Calculated properties

Crystal  Functional  Valence offset (film less substrate) [eV]  Conduction offset (film less substrate) [eV]
HfZrO4(001) [P-1] [baddeleyite (001)] with a HfO2(010) [Pbca] overlayer, coincidence cell 2  r2SCAN+rVV10 with HSE06 band edges  -0.205  0.437